Calculated properties

ordered Mg0.4Zn0.6O [R3m] was studied in rigid-ion Morse (force field), where its lowest optical phonon at the zone centre (negative if imaginary) equals 54.07 cm⁻¹.